Simulation summary

| compound | case | theory | remark | trap level E_t(0/-1) referenced to E_V of orthorhombic Hf0.5Zr0.5O2 [eV] |
|---|---|---|---|---|
| an O vacancy with added F near the interface of orthorhombic Hf0.5Zr0.5O2(100) on amorphous SiO2 | 1.8 Å into the orthorhombic Hf0.5Zr0.5O2 from interface 1 | TASK | one site in one model; one charge is only metastable; the same calculation in HSE06 missed its lab check | 5.28 |